Computed values

monoclinic Zn$_{4}$CdMg$_{3}$O$_{8}$ in Pm
functional: SCAN
remark: doubtful: it includes the strain energy of another functional's geometry
formation enthalpy: -2.1 eV/atom

Ga3BSb4 in R3m
functional: PET-OMat-S (machine-learned potential)
formation enthalpy: 0.1 eV/atom

tetragonal RuSnBa$_{2}$O$_{6}$ in P4/mmm
functional: PBE
formation enthalpy: -2.0 eV/atom

PdCdIn8 in C222
functional: SevenNet-l3i5 (machine-learned potential)
formation enthalpy: -0.1 eV/atom